Simulation summary

With HSE06 (partly with r2SCAN force constants) + T-matrix and Boltzmann transport, we obtain for Te on C's site in 4H-SiC (space group P63mc) (4H polytype, quasi-cubic (k) C site, charge +2, no free-carrier scattering, 1e20 defects/cm³) (remark: the same calculation in r2SCAN missed its lab check on dopants that give free carriers; from a small supercell, whose images affect the defect strongly) an average phonon-defect scattering rate at 2 THz due to the mass difference only of 1.6 ns⁻¹, an average phonon-defect scattering rate at 3 THz due to the mass difference only of 14 ns⁻¹, an average phonon-defect scattering rate at 4 THz due to the mass difference only of 110 ns⁻¹, an average phonon-defect scattering rate at 6 THz due to the mass difference only of 280 ns⁻¹, an average phonon-defect scattering rate at 8 THz due to the mass difference only of 76 ns⁻¹ and an average phonon-defect scattering rate at 12 THz due to the mass difference only of 77 ns⁻¹.